Compound, Symmetry, System, Theory, Remark, "Bond distance r_Ta–C (bond with the largest elongation, ε_tensile = 12.5%) [Å]", "Bond distance r_Ta–C (bond with the largest elongation, ε_tensile = 15%) [Å]", "Bond distance r_Ta–C (bond with the largest elongation, ε_tensile = 17.5%) [Å]", "Bond distance r_Ta–C (bond with the largest elongation, ε_tensile = 20%) [Å]", "Bond distance r_Ta–C (bond with the largest elongation, ε_tensile = 22.5%) [Å]", "Bond distance r_Ta–C (bond with the largest elongation, ε_tensile = 25%) [Å]"
tantalum carbide, "Fm3̄m, No. 225", "under uniaxial tension along [111], all other stress components relaxed", DFT-r2SCAN, past the first instability in r2SCAN, 2.290, 2.305, 2.320, 2.336, 2.353, 2.370